Calculated properties

Ti3CrN4 (R-3m), neutral Ti-on-Cr antisite, 32-atom cell / r²SCAN / DOS near E_F (about ±0.4 eV): 0.390 states/eV per atom / spin polarisation near the Fermi level: -6.21 % / total magnetization of the cell: 5.662 μ_B / largest local spin magnetic moment μ_spin: 2.318 μ_B